| Formula | Symmetry | Case | Method | Result |
|---|---|---|---|---|
| Co3Tc | Pm-3m, No. 221 | - | MACE-MPA-0 (machine-learned potential) | transverse acoustic velocity v_T in polycrystalline form 3.371 km/s; elastic Debye temperature θ_D 494.1 K |
| Fe4Ni(110) surface | I4/m, No. 87 | 8.9 Å slab | MACE-MPA-0 (machine-learned potential) | surface energy σ 2.71 J m-2 |
| Fe2PtPd(110) surface | Pmmm, No. 47 | 6.5 Å slab | GGA-PBEsol | magnetic moment per atom 1.71 μB/atom |
| monoclinic cobalt monogermanide | C2/m, No. 12 | - | SevenNet-l3i5 (machine-learned potential) | ΔE_f -0.25 eV/atom |